Calculated properties

low-density amorphous InGaZnO$_{4}$ (5.53 g/cm³), In atom (neighbours O at 2.06, 2.10 and 2.16 Å; nearest metal In at 3.28 Å; 2.38 Å from the defect) with the most spin in its sphere at an O vacancy (charge +1; the missing O was bonded to 3 In and 1 Ga; nearest metals Ga at 2.2 Å, In at 2.3 Å, In at 2.4 Å, In at 2.8 Å and In at 3.0 Å) by LAK on r2SCAN geometries (remark: not checked against measurements; a learned potential made the glass; the isotropic part lacks core polarization; this form is never the stable one in HSE06) -> isotropic ¹¹⁵In hyperfine coupling 5432 MHz, principal ¹¹⁵In hyperfine value (smallest in size) 5324 MHz, principal ¹¹⁵In hyperfine value (middle in size) 5329 MHz, principal ¹¹⁵In hyperfine value (largest in size) 5643 MHz
amorphous SiO2 with 4.1 Si-CH3 per nm², O atom (in C2H4O; bonded to C, and to Si of the surface) of reacted MeCHO (turned into C3H7O (with CH3 from the slab, on Si)), coverage 0.69 per nm² by PBEsol ΔSCF on r2SCAN+rVV10 geometries (remark: not checked against measurements; one small patch, and a learned potential made the glass; other products may be lower) -> core-level O 1s binding-energy shift (relative to O bonded to C in gaseous MeCHO) -1.69 eV